Calculations on the (103) MgNi<sub>2</sub>O<sub>3</sub> surface (space group Immm) with r2SCAN yield a valence band maximum below the vacuum level of 4.6 eV.